r²SCAN+rVV10 gives the (10-10) surface of hexagonal Y3CuGa2Al3 (space group P-62m) (17.9 Å film) a surface energy of 1.52 J m⁻².
GGA-PBEsol predicts that the (1 1 0) surface of cubic ScZrRh2 (space group Fm-3m) (11.4 Å film) has a surface energy of 1.61 J m⁻².
GGA-PBEsol predicts that the (1 1 0) surface of bcc iron (space group Im-3m) (9.9 Å film) has a surface energy of 2.91 J m⁻². In the lab, Fe (Im-3m) shows a mean surface energy of 2.1 J/m² (generally measured just below the melting point).
r²SCAN predicts that the (10-11) surface of Nb6Mn7 (space group R-3m) (12.4 Å film) (remark: doubtful) has a surface energy of 1.59 J m⁻².
PET-OMat-S (machine-learned potential) predicts that the (11-20) surface of hexagonal molybdenum digermanide (space group P6222) (8.8 Å film) has a surface energy of 1.17 J m⁻².
MS-PBEl predicts that the (10-10) surface of trigonal HfNb2C3 (space group P-3m1) (8.3 Å film) (remark: doubtful: it includes the strain energy of another functional's geometry) has a surface energy of 3.50 J m⁻².
HSEsol predicts that the (0 0 1) surface of orthorhombic Ca3InGa (space group Cmcm) (5.3 Å film) (remark: doubtful: it includes the strain energy of another functional's geometry) has a surface energy of 0.66 J m⁻².
SevenNet-0 (machine-learned potential) predicts that the (1 0 0) surface of tetragonal RhCo2Pt (space group I-4m2) (3.7 Å film) has a surface energy of 1.86 J m⁻².
PET-OMAD-S (machine-learned potential) predicts that the (1 0 0) surface of orthorhombic scandium(III) telluride (space group Fddd) (6.1 Å film) has a surface energy of 0.69 J m⁻².
MACE-MPA-0 (machine-learned potential) gives the (10-10) surface of hexagonal Sc3PtGa2Al3 (space group P-62m) (5.8 Å film) a surface energy of 1.42 J m⁻².
PET-OMAD-S (machine-learned potential) predicts that the (1 0 1) surface of tetragonal RhPd4Zn5 (space group P4/mmm) (8.9 Å film) has a surface energy of 1.87 J m⁻².
PET-MAD-S 1.6 (machine-learned potential) gives the (101) surface of Y5Sc4Rh4 (space group I4/m) (3.9 Å film) a surface energy of 1.15 J m⁻².
HSE predicts that the (10-10) surface of C14 Be2Re (3.8 Å film) (remark: doubtful: it includes the strain energy of another functional's geometry) has a surface energy of 3.95 J m⁻².
GGA-PBEsol predicts that the (11-20) surface of BaSr2Cu (space group R-3m) (10.9 Å film) has a surface energy of 0.50 J m⁻².
r²SCAN+rVV10 gives the (010) surface of In3Ga2PAs4 (space group Cm) (4.2 Å film) (remark: doubtful: it includes the strain energy of another functional's geometry) a surface energy of 0.62 J m⁻².
r²SCAN predicts that the (1 0 0) surface of tetragonal U2Pd2In (space group P4/mbm) (3.7 Å film) (remark: doubtful: it includes the strain energy of another functional's geometry) has a surface energy of 1.50 J m⁻².
r²SCAN gives the (1 1 0) surface of tetragonal Au2AgZn (space group P4/mmm) (8.5 Å film) a surface energy of 0.96 J m⁻².
GGA-PBEsol predicts that the (1 1 0) surface of orthorhombic SrPt2In3 (space group Cmcm) (13.5 Å film) has a surface energy of 0.92 J m⁻².
HSE gives the (1 0 0) surface of tetragonal NbRu3 (space group I4/mmm) (7.7 Å film) (remark: doubtful: it includes the strain energy of another functional's geometry) a surface energy of 2.91 J m⁻².
N12 gives the (0 0 1) surface of orthorhombic Ni8Sn2Sb (space group Immm) (10.9 Å film) (remark: doubtful: it includes the strain energy of another functional's geometry) a surface energy of 1.92 J m⁻².
GGA-PBEsol gives the (010) surface of USi (space group Pnma) (3.5 Å film) a surface energy of 1.36 J m⁻².
MEAM (force field) gives the (1 1 0) surface of tetragonal aluminum nitride (space group P42/mnm) (5.6 Å film) a surface energy of 1.66 J m⁻².
r²SCAN+SOC predicts that the (1 1 0) surface of cubic Li2MgIn (space group Fm-3m) (7.0 Å film) (remark: doubtful: it includes the strain energy of another functional's geometry) has a surface energy of 0.74 J m⁻².
GGA-PBEsol predicts that the (1 0 0) surface of tetragonal Ir3Rh (space group I4/mmm) (3.8 Å film) has a surface energy of 3.18 J m⁻².
GGA-PBEsol gives the (11-20) surface of rhombohedral CrWN2 (space group R3m) (8.5 Å film) (remark: not the ground state; doubtful) a surface energy of 2.05 J m⁻².
PET-MAD-S 1.6 (machine-learned potential) gives the (0 0 1) surface of tetragonal cadmium sulfide (space group P42/mnm) (10.4 Å film) a surface energy of 0.52 J m⁻².
MS1 gives the (1 1 0) surface of tetragonal Ti2ZnAl (space group P4/mmm) (7.9 Å film) (remark: doubtful: it includes the strain energy of another functional's geometry) a surface energy of 1.84 J m⁻².
PET-OMat-S (machine-learned potential) gives the (0001) surface of rhombohedral Ta2Mo3 (space group R-3m) (18.5 Å film) a surface energy of 3.18 J m⁻².
MACE-MPA-0 (machine-learned potential) predicts that the (11-20) surface of trigonal Hf2NiCu3Ga2 (space group P3m1) (8.2 Å film) has a surface energy of 1.56 J m⁻².
mBEEF gives the (1 1 0) surface of tetragonal Nb4Mo (space group I4/m) (10.3 Å film) (remark: doubtful: it includes the strain energy of another functional's geometry) a surface energy of 2.44 J m⁻².
r²SCAN predicts that the (1 1 0) surface of monoclinic Ca2Ge3O8 (space group C2/m) (5.1 Å film) has a surface energy of 0.90 J m⁻².
HSE predicts that the (1 1 0) surface of tetragonal ordered Sr0.5Ca2.5Mg2 (space group P4/mmm) (11.1 Å film) (remark: doubtful: it includes the strain energy of another functional's geometry) has a surface energy of 0.53 J m⁻².